With r²SCAN, we obtain for tetragonal WTi2 in #139 a colour parameter L* of 77, a color coordinate a* of 3, a CIELAB b* of 1 and a C* (CIELAB color) of 3.

With r²SCAN, we obtain for cubic Re7U4Si6 in #229 a colour parameter L* of 80, a color coordinate a* of 0.00, a CIELAB b* of 1 and a C* (CIELAB color) of 1.

Calculations on tetragonal AlNi4Ca2Si3 in #115 with r²SCAN yield a colour parameter L* of 78, a color coordinate a* of 4, a CIELAB b* of 3 and a C* (CIELAB color) of 4.

Calculations on tetragonal Ga2AuNi2 in #127 with r²SCAN yield a colour parameter L* of 78, a color coordinate a* of -5, a CIELAB b* of 4 and a C* (CIELAB color) of 6.

Calculations on rhombohedral Al6PdY2Si4 in #166 with r²SCAN yield a colour parameter L* of 77, a color coordinate a* of 1, a CIELAB b* of 5 and a C* (CIELAB color) of 5.

Calculations on orthorhombic AlZn2Ag4 in #65 with r²SCAN yield a colour parameter L* of 85, a color coordinate a* of -1, a CIELAB b* of 1 and a C* (CIELAB color) of 2.

With r²SCAN, we obtain for monoclinic Ni2Y3Ge4 in #12 a colour parameter L* of 72, a color coordinate a* of 2, a CIELAB b* of -1 and a C* (CIELAB color) of 2.

With r²SCAN, we obtain for monoclinic MgY5S6 in #12 a colour parameter L* of 85, a color coordinate a* of -5, a CIELAB b* of 36 and a C* (CIELAB color) of 37.

With r²SCAN+rVV10, we obtain for orthorhombic Hg3Te2Se in #44 a colour parameter L* of 68, a color coordinate a* of 1, a CIELAB b* of 7 and a C* (CIELAB color) of 7.

With r²SCAN, we obtain for tetragonal Au6Pd in #123 a colour parameter L* of 79, a color coordinate a* of 2, a CIELAB b* of 3 and a C* (CIELAB color) of 3.

Calculations on orthorhombic Sc4YS5 in #71 with r²SCAN yield a colour parameter L* of 85, a color coordinate a* of -2, a CIELAB b* of 42 and a C* (CIELAB color) of 42.

Calculations on monoclinic Cu3NiLa4 in #6 with r²SCAN yield a colour parameter L* of 81, a color coordinate a* of 0.00, a CIELAB b* of 5 and a C* (CIELAB color) of 5.

With r²SCAN, we obtain for tetragonal CuNi4La2P3 in #115 a colour parameter L* of 73, a color coordinate a* of 2, a CIELAB b* of 1 and a C* (CIELAB color) of 2.

Calculations on hexagonal Ru3Sc3Ge2B in #189 with r²SCAN yield a colour parameter L* of 76, a color coordinate a* of 4, a CIELAB b* of 3 and a C* (CIELAB color) of 5.

Calculations on CaLaY2S4 in P2/m with r²SCAN yield a colour parameter L* of 70, a color coordinate a* of 6, a CIELAB b* of 45 and a C* (CIELAB color) of 46.

With r²SCAN, we obtain for orthorhombic AlAu8Ge2 in #71 a colour parameter L* of 87, a color coordinate a* of -1, a CIELAB b* of 3 and a C* (CIELAB color) of 3.